Calculated properties

| formula | symmetry | method | remark | excess enthalpy over a mechanical mixture of Pmm2 In4P2AsSb and Pmm2 Al4P2AsSb [meV atom⁻¹] |
|---|---|---|---|---|
| Al2In2P2AsSb | Pmm2, no. 25 | r2SCAN meta-GGA | doubtful: it includes the strain energy of another functional's geometry | 13.78 |